{"formula": "La2Ru2Ga2C", "sg": "C2/m", "xc": "r2SCAN meta-GGA", "resistivity rise at 300 K [% per K]": 0.37, "resistivity at 77 K [μΩ cm]": 10, "resistivity of 8nm wire along best of three axes at 300 K [μΩ cm]": 62, "current weighted mean free path at 300 K [nm]": 4.2, "Drude lifetime at 300 K [fs]": 9.4, "electronic thermal conductivity by Wiedemann Franz at 300 K [W/(m K)]": 13}
{"formula": "CaSc2Te4", "sg": "P2/m", "case": "holes", "xc": "r2SCAN+SOC", "remark": "The undoped crystal's own electrons and holes change the coefficient by 10 μV/K or more up to 10¹⁸ per cm³ at 300 K, up to 10¹⁹ at 600 K and up to 10²⁰ at 900 K, and the second set's often at heavier doping and lower temperature too. Those values hang on the gap, and on giving electrons and holes the same relaxation time. r2SCAN usually makes a gap too narrow. HSE06 gives these bands a gap of 0.54 eV", "Seebeck coefficient at 900 K (doping 1e+18 per cm³) [μV/K]": 13, "Seebeck coefficient at 900 K (doping 1e+19 per cm³) [μV/K]": 75, "Seebeck coefficient at 900 K (doping 1e+20 per cm³) [μV/K]": 157}